DFT results

With r²SCAN, we obtain for Y4ScAg5 [P4/mmm] a volume of 23.0 Å³ per atom.
Calculations on Cd2SnSe4 [I-4] with GGA-PBEsol yield a volume of 27.7 Å³ per atom.